First-principles data

According to DFT-r2SCAN, rhombohedral Sn4BeSSe4 (space group No. 160) (lattice parameters set to BeZn4SSe4 values) (remark: without LO-TO splitting) has a top zone-centre optical mode of 429 cm⁻¹.
According to DFT-HSE06, trigonal IrOsSrSe6 (space group No. 149) has a calculated bandgap energy of 0.0 eV.